{"formula": "V5WRu4", "sg": "P4/mmm", "case": "(101) surface, 11.7 Å film", "xc": "PBEsol", "D(E) averaged from about 0.2 eV below to about 0.2 eV above E_F [states/eV per atom]": 1.105}
{"formula": "BaSr3Sb2O", "sg": "I4mm, No. 107", "case": "(100) surface, 9.9-Å-thick slab", "xc": "HSE06", "electron affinity (EA) [eV]": 1.97}